Simulation summary

Calculations on BaTi2Nb2O6 (P4/mmm) with HSE06 (on a learned potential's structures, which DFT didn't relax again where its forces were small, with any size correction from that potential's own relaxations, and in HSE06's lattice) yield a HSE06 hybrid-functional 3D percolation barrier for oxygen vacancy hopping of 2.96 eV.